Calculated properties

We ran HSE06 on the (1 1 0) surface of C49-titanium disilicide (6.8 Å film) and found that its calculated band gap is 0.00 eV. In experiments on bulk TiSi2 (C49, Cmcm), the band gap is 0 eV (metallic, no gap).
We ran HSE06 on the (1 1 0) surface of Ti5Mo3 in P4/mmm (4.5 Å film) and found that its calculated band gap is 0.00 eV. Experiment gives bulk Ti0.625Mo0.375 (alloy, bcc, Im-3m) a band gap of 0 eV (a metal, no gap).